We ran r2SCAN meta-GGA on O1 Rh1 Sc3 (space group Cmcm, no. 63) and found that its volumetric mass density is 5.24 g/cm³, its formation energy ΔEcp relative to the most competing phases is 25 meV/atom, its cohesive energy per atom is 5.77 eV per atom and its electronic density of states at the Fermi level N(EF) is 0.81 per eV per atom.
We ran r2SCAN meta-GGA on the (001) face of Nb1 Sn1 Zr1 (space group I4/mmm, no. 139) and found that its surface energy per unit area is 1.26 J/m².
We ran r2SCAN meta-GGA on Co5 Fe4 Ge1 (space group C2/m, no. 12) and found that its max. atomic moment is 3.13 Bohr magnetons, its magnetization is 2.09 T, its unsigned degree of spin polarisation at EF is 19 % and its energy of the lowest non-ferromagnetic order relative to the ferromagnetic state is 161 meV per magnetic atom.
We ran r2SCAN meta-GGA on Zr2Te3 (space group R-3) and found that its shear elastic modulus is 36 GPa and its elastic modulus is 89 GPa.
We ran r2SCAN meta-GGA on V2W5Mo5 (space group C2/m) and found that its bulk modulus B0 is 281 GPa.
When Al6 Ga16 In8 Mg1 O48 Po1 (space group C2, no. 5) is calculated with HSEsol, the calculated energy gap including spin-orbit interaction is 3.36 eV, the volumetric mass density is 5.99 g/cm³ and the formation energy ΔEcp relative to the most competing phases is 64 meV/atom.
When Ge32 Sb1 Se31 (space group Pm-3m, no. 221) is calculated with r2SCAN meta-GGA, the magnetization M is 0.00 Bohr magnetons per atom.
We ran r2SCAN meta-GGA on Cr7Se8 (space group C2/m) and found that its shear elastic modulus is 32 GPa and its elastic modulus is 84 GPa.
We ran r2SCAN meta-GGA on Rh2O3(II)-type Ga2O3 and found that its ΔHf is -2.01 eV per atom. As measured, Ga2O3 (C2/m) has a formation enthalpy of -259.9 kcal/mol (298 K).
When Lu1 Nb8 O48 Sb7 Ti8 (space group P1, no. 1) is calculated with r2SCANh, the calculated Eg is 3.31 eV.
When Cl1 Gd1 O3 Se1 (space group Pnma, no. 62) is calculated with r2SCAN meta-GGA, the volumetric mass density is 4.61 g/cm³, the formation energy ΔEcp relative to the most competing phases is -48 meV/atom and the cohesive energy per atom is 4.91 eV per atom.
When Cl9 Cs3 Hg2 Mn1 (space group R-3m, no. 166) is calculated with HSE06 hybrid DFT, the calculated Eg^dir is 2.27 eV and the calculated energy gap including spin-orbit interaction is 2.20 eV.
When Ir1 Se16 W7 (space group Amm2, no. 38) is calculated with r2SCAN+rVV10, the bulk modulus B0 is 51 GPa.
We ran r2SCAN meta-GGA on the (221) surface of Ta4GaB (space group P4/mcc) and found that its surface energy per unit area is 3.13 J/m².
We ran r2SCAN meta-GGA on Co2 Fe1 Mn1 (space group Fm-3m, no. 225) and found that its ΔHf is -0.20 eV per atom.
We ran r2SCAN+D4 on B1 Nd1 (space group Cmcm, no. 63) and found that its exfoliation energy is 85.7 meV/Å^2 and its exfoliation energy without dispersion correction is 76.57 meV/Å^2.